[DFT (r2SCAN)] intermetallic ZrV4Mo [F-43m]: ΔE_f = 0.02 eV/atom
[DFT (r2SCAN)] intermetallic Mn3Pd4Ag [Pmmm]: total magnetic moment per atom = 0.58 μB/atom
[DFT (r2SCAN)] Mn3GeN [I4/mcm]: average partial charge on manganese by Bader partitioning = 0.85 e, average partial charge on germanium by Bader partitioning = -0.91 e, average partial charge on nitrogen by Bader partitioning = -1.65 e
[r2SCAN+U+rVV10] potassium lithium manganese bromide K2LiMnBr5 [Cmc21]: effective mass of electrons along the crystallographic a axis = 2.3 m0, electron mass parallel to the b-axis = 18 m0, electron effective mass m_e* along the c direction = 35 m0
[r2SCAN+rVV10 shifted to the HSE06 gap] C14H26Cl8Cu2N4O2 [P-1]: index of refraction at 589 nm along a principal axis tilted 52° from b = 1.63, refractive index at 40° from [001] at a wavelength of 589 nm = 1.77, index of refraction at 589 nm along a principal axis tilted 38° from b = 1.78
[DFT (r2SCAN)] AgBC4N4 [P-43m]: electron occupation of the 4d subshell per silver atom = 9.8, centre of gravity of the occupied Ag 4d states with respect to the top of the valence band = -0.69 eV, electron occupation of the 2p subshell per boron atom = 2.3, centre of gravity of the occupied B 2p states with respect to the top of the valence band = -6.71 eV, electron occupation of the 2p subshell per carbon atom = 2.5, centre of gravity of the occupied C 2p states with respect to the top of the valence band = -4.07 eV
[DFT (r2SCAN)] CaBi(BF4)F6 [P21/c]: B/G = 2.27, compressional wave velocity = 3.56 km s⁻¹, transverse sound velocity = 1.87 km s⁻¹, mean sound speed = 2.09 km s⁻¹, Debye temperature (Θ_D) = 259 K, theoretical minimum κ_L = 0.70 W/(m K)
[DFT (r2SCAN)] intermetallic CuGa5 [I4/mcm]: plasma energy ħω_p = 6.51 eV, RMS Fermi velocity = 9.53 ×10⁵ m/s, resistivity–mean free path product (ρλ) = 12.1 ×10⁻¹⁶ Ω m², lowest plasma frequency ω_p = 5.81 eV, maximum plasma frequency = 7.72 eV, ρλ along the most favorable axis = 9.28 ×10⁻¹⁶ Ω m²
[DFT (r2SCAN)] lanthanum iridium selenide LaIr4Se8 [R-3m]: Se 4p-band center vs. E_F (occupied states) = -3.49 eV
[DFT (r2SCAN)] cesium plutonium molybdenum oxide CsPuMo2O8 [P-3m1]: Pu-projected spin moment magnitude from a calculation with spin-orbit coupling = 4.16 μ_B, spin contribution to the total magnetic moment with SOC = 4.85 μB per formula unit
[r2SCAN+rVV10] barium palladium selenide Ba2PdSe [Cmcm]: Ba 5d contribution to N(E_F) in states per eV per Ba atom = 0.089, Pd 4d contribution to N(E_F) in states per eV per Pd atom = 0.025, Se 4p contribution to N(E_F) in states per eV per Se atom = 0.013
[r2SCAN+rVV10] K3CePu2S6 [C2/m]: electron effective mass m_n* (density of states) = 8.6 m0, effective density of states for electrons at T = 300 K = 6.3e+20 per cm³, energy difference from the first conduction band to the next with the same spin = 0.01 eV, energy distance to the bottom of the conduction band of opposite spin = 0.86 eV, m*_DOS,h = 16 m0, effective density of states in the valence band at 300 K = 1.7e+21 per cm³
[DFT (r2SCAN)] lanthanum nickel silicide La3Ni4Si2 [C2/m]: real permittivity ε′ at 633 nm = -0.68, dielectric loss factor ε″ at 633 nm wavelength = 17
[DFT (r2SCAN)] cadmium rhodium neptunium oxide CdRhNpO6 [P-31c]: spacing between the uppermost valence band and the next one of like spin = 0.13 eV
[r2SCAN+U] nickel iron protactinium oxide NiFePa2O8 [I-4]: total magnetic moment per atom = 0.17 μB/atom
[DFT (r2SCAN)] GdFe5P3 [Pnma]: Gd 5d contribution to N(E_F) in states per eV per Gd atom = 0.29, Gd 4f contribution to N(E_F) in states per eV per Gd atom = 0.052, Fe 3d contribution to N(E_F) in states per eV per Fe atom = 0.63, P 3p contribution to N(E_F) in states per eV per P atom = 0.15
[r2SCAN+U] barium ytterbium uranium oxide Ba2YbUO6 [P-1]: electron occupation of the 6d subshell per uranium atom = 1.6, centre of gravity of the occupied U 6d states with respect to the top of the valence band = -3.84 eV, electron occupation of the 5f subshell per uranium atom = 2.6, centre of gravity of the occupied U 5f states with respect to the top of the valence band = -1.60 eV, electron occupation of the 2p subshell per oxygen atom = 4.9, centre of gravity of the occupied O 2p states with respect to the top of the valence band = -2.86 eV
[DFT (r2SCAN)] intermetallic Ir2MoAl [P4/mmm]: reflectivity at 450 nm = 56 %, reflectivity at 550 nm = 63 %, reflectivity at 633 nm = 60 %, reflectivity at 650 nm = 58 %
[r2SCAN+U] cesium iron chromium oxide CsFeCr2O8 [C2/m]: hull distance = 0.0 meV atom⁻¹, density ρ = 3.42 g cm⁻³
[r2SCAN+U] lithium iron titanium oxide Li2FeTiO4 [Cc]: hull distance = 47 meV atom⁻¹, density ρ = 4.12 g cm⁻³
[r2SCAN+U] thallium molybdenum fluoride TlMoF4 [C2/c]: electron occupation of the 6s subshell per thallium atom = 1.8, centre of gravity of the occupied Tl 6s states with respect to the top of the valence band = -2.78 eV, electron occupation of the 6p subshell per thallium atom = 0.5, centre of gravity of the occupied Tl 6p states with respect to the top of the valence band = -3.82 eV, electron occupation of the 4d subshell per molybdenum atom = 3.8, centre of gravity of the occupied Mo 4d states with respect to the top of the valence band = -2.51 eV
[r2SCAN+rVV10] Fr4PoSe [P4/mmm]: theoretical electronic band gap = 1.35 eV
[DFT (r2SCAN)] VWIr3 [P-1]: V 3d contribution to N(E_F) in states per eV per V atom = 1.21, W 5d contribution to N(E_F) in states per eV per W atom = 0.68, Ir 5d contribution to N(E_F) in states per eV per Ir atom = 0.50
[DFT (r2SCAN)] intermetallic LiY3Rh2 [P-3m1]: theoretical electronic band gap = 0.00 eV
[DFT (r2SCAN)] nickel iridium indium boride NiIr2InB [P4/mmm]: mean Bader atomic volume of nickel = 11.1 Å3, mean Bader atomic volume of iridium = 17.9 Å3, mean Bader atomic volume of indium = 14.2 Å3, mean Bader atomic volume of boron = 6.0 Å3
[DFT (r2SCAN)] intermetallic ScNi7 [Fm-3m]: bulk elastic modulus = 180 GPa
[r2SCAN+U+rVV10] KTi2Cl7 [P21/m]: mean Bader atomic volume of potassium = 23.5 Å3, mean Bader atomic volume of titanium = 9.5 Å3, mean Bader atomic volume of chlorine = 29.6 Å3
[DFT (r2SCAN)] intermetallic SrAlSn3 [C2/m]: g(E_F) = 0.37 per eV per atom
[DFT (r2SCAN)] intermetallic Sc5Pt2Ga5 [C2/m]: ΔE_f = -0.87 eV/atom
[DFT (r2SCAN)] intermetallic BaRh6Bi4 [P-6m2]: imaginary part of the interband dielectric function at 3 eV = 12, imaginary part of the interband dielectric function at 5 eV = 7.4
[DFT (r2SCAN)] intermetallic Sc2MgNb [P4/mmm]: Sc-site V_zz = -1.80 ×10²¹ V/m², quadrupole asymmetry parameter for scandium = 0.00, Sc quadrupolar coupling constant C_Q (absolute value) = 9.56 MHz, highest Sc NQR frequency = 2.05 MHz, Mg-site V_zz = -1.39 ×10²¹ V/m², quadrupole asymmetry parameter for magnesium = 0.00
[DFT (r2SCAN)] cesium potassium ruthenium fluoride Cs2KRuF6 [Fm-3m]: theoretical electronic band gap = 0.80 eV